First-principles data

With r²SCAN+rVV10, we obtain for hexagonal U<sub>3</sub>TiSb<sub>5</sub> (P6<sub>3</sub>/mcm) a μ_U of 2.49 Bohr magnetons and a μ_Ti of 0.31 Bohr magnetons.
Calculations on Mg5ZnIn4 (P4/mmm) with r2SCAN yield an average atomic basin volume of magnesium from Bader analysis of 7.9 Å^3, an average atomic basin volume of zinc from Bader analysis of 31.7 Å^3 and an average atomic basin volume of indium from Bader analysis of 36.3 Å^3.
With HSE06, we obtain for monoclinic Na<sub>3</sub>ZnF<sub>6</sub> (P2<sub>1</sub>/c) a maximum absolute site-projected moment within Zn spheres of 0.32 Bohr magnetons and a maximum absolute site-projected moment within F spheres of 0.20 Bohr magnetons.
With r2SCAN, we obtain for orthorhombic Ir<sub>3</sub>Ge<sub>2</sub> (Cmcm) a mean ε2 over 800–2500 nm (interband only, no Drude term) of 21.